Crystal; Symmetry; Case; Functional; Remark; Formation energy [eV]
La5Ti2O12; C2/m; neutral La vacancy (site 2 of 3), 38-atom cell, from the pure elements; r²SCAN; -; 15.4
Nb2Cr; I4/mmm; point defect Nb_Cr (q = 0), supercell of 27 atoms, under chromium-rich conditions; HSE; doubtful: it includes the strain energy of another functional's geometry; -1.0
MgLaPd2Ga; I-4m2; point defect V_Ga (q = 0), 25 atoms per supercell, pure elements as reference; SevenNet-l3i5 (machine-learned potential); -; 1.3
MgNi2IrO6; R3; neutral Ni-on-Ir antisite, 40-atom cell, from the pure elements; r²SCAN; doubtful; 0.2
In3GaP2Sb2; R3m; point defect In_Ga (q = 0), 32 atoms per supercell, pure elements as reference; r²SCAN; -; 0.2
ZrNi4Ag; F-43m; point defect Ag_Ni (q = 0), 24 atoms per supercell, pure elements as reference; rVV10; -; 1.2
La3ScSn12; P4/mmm; point defect V_La (q = 0) (site 1 of 2), 32 atoms per supercell, pure elements as reference; GGA-PBEsol; doubtful; 2.9
MgLa3Al2; P-3m1; point defect V_La (q = 0) (next to 4 Al and 4 Mg), 48 atoms per supercell, pure elements as reference; GGA-PBEsol; -; 1.3
trisodium nitride; Pm-3m; point defect V_N (q = 0), supercell of 32 atoms, under nitrogen-rich conditions; GGA-PBEsol; -; -0.4
Ta3Cu2; I4/mmm; point defect V_Ta (q = 0) (14-fold site), supercell of 25 atoms, under copper-rich conditions; GGA-PBEsol; -; 3.1
ditantalum pentoxide; Cmmm; point defect C_i (q = 0), 28 atoms per supercell, pure elements as reference; PET-OMAD-S (machine-learned potential); -; 3.9
Rb2NiBr4Cl2; I4/mmm; neutral Rb interstitial, 36-atom cell, from the pure elements; GGA-PBEsol; -; -1.9
BaLa2FeS5; I4/mcm; neutral La vacancy, 36-atom cell, from the pure elements; r²SCAN; -; 5.5
MoVS3Se; Pmm2; point defect v_V (q = 0) (next to 2 S and 4 Se), 24 atoms per supercell, pure elements as reference; DFT-LDA; doubtful: it includes the strain energy of another functional's geometry; 5.2
In3Al3B2N8; Cmm2; point defect V_Al (q = 0) (site 2 of 2), 32 atoms per supercell, pure elements as reference; r²SCAN; -; 7.6
Pb4SSeTe2; R-3m; point defect Te_Pb (q = 0) (next to 3 Se and 3 Te), 32 atoms per supercell, pure elements as reference; SCAN; doubtful: it includes the strain energy of another functional's geometry; 2.0
Cd3InAlO6; R3m; point defect V_O (q = 0) (site 3 of 6), 33 atoms per supercell, pure elements as reference; r²SCAN; -; 2.7
La2IrRh3Ga4; P-4m2; neutral N interstitial, 30-atom cell, from the pure elements; PET-MAD-S 1.6 (machine-learned potential); -; 0.4
Au5InGe; P4/mmm; point defect B_i (q = 0), 28 atoms per supercell, pure elements as reference; r²SCAN; -; 1.6
TaWSSe3; P-6m2; point defect V_Se (q = 0) (site 3 of 3), 36 atoms per supercell, pure elements as reference; HSE; doubtful: it includes the strain energy of another functional's geometry; 3.5
Sc2SbTe; R-3m; neutral Sb vacancy, 28-atom cell, from the pure elements; HSE; doubtful: it includes the strain energy of another functional's geometry; 3.7
Y2RhPd; P4/mmm; point defect V_Y (q = 0), 32 atoms per supercell, pure elements as reference; HSE; doubtful: it includes the strain energy of another functional's geometry; 2.7
WMo2VTe8; P3m1; point defect Te_i (q = 0), 36 atoms per supercell, pure elements as reference; rVV10; doubtful: the cells may differ in a second way, such as a distortion that only some of them made, so their differences needn't come from the stated change; 1.9
La2PtSi2; C2/m; point defect H_i (q = 0), 30 atoms per supercell, pure elements as reference; GGA-PBEsol; -; -0.7
FeNi7; I4/mmm; point defect V_Fe (q = 0), supercell of 32 atoms, under iron-rich conditions; GGA-PBEsol; -; 2.0
Mg14MnGa; P-6m2; point defect N_i (q = 0), 48 atoms per supercell, pure elements as reference; r²SCAN; -; -1.6
Zr4PtCu; P4/mmm; neutral Cu vacancy, 24-atom cell, from the pure elements; r2SCAN+SOC; doubtful: it includes the strain energy of another functional's geometry; 1.2
NiAgIn4; P4/mmm; point defect Ni_Ag (q = 0), 24 atoms per supercell, pure elements as reference; HSE; doubtful: it includes the strain energy of another functional's geometry; -0.5
CoAl3; Cmcm; neutral Co vacancy, 24-atom cell, Al-rich; MS1; doubtful: it includes the strain energy of another functional's geometry; 0.5
Ca2ZrPt3Ge4; P-4m2; neutral Pt vacancy (8-fold site), 30-atom cell, from the pure elements; r2SCAN+SOC; -; 2.7
Be12W; I4/mmm; neutral Be vacancy (10-fold site), 52-atom cell, Be-rich; OFR2; doubtful: it includes the strain energy of another functional's geometry; 1.5
PdCuAl2; P4/mmm; neutral Cu-on-Pd antisite, 32-atom cell, from the pure elements; r2SCAN+SOC; -; 1.5